First-principles data

1. lithium antimonate in #161: r²SCAN electronic permittivity 3.92, lowest optical vibration at Γ 213 cm⁻¹, highest vibration at Γ, with the longitudinal shift 826 cm⁻¹, mean frequency of the polar vibrations 265 cm⁻¹